[PBEsol] Ta₄Mo, slab cut parallel to the (100) plane, about 11 Å thick ({210} on the underlying cubic axes), with Ni for the outermost Ta: nearest-neighbor distance averaged over all atoms = 2.659 Å, distance between the outermost atomic planes = 9.251 Å, nearest-neighbour distance from a substitution site to the rest of the slab = 2.527 Å
[LDA] 2H-WTe₂, atomically thin sheet, 2 layers: calculated minimum direct band gap = 1.012 eV